{"compound": "Ti3AlC", "space_group": "Pm-3m", "system": "-0.75% biaxial strain in the (001) plane", "method": "optB88-vdW", "density of states within about 0.2 eV of the Fermi energy [states/eV per atom]": 0.598}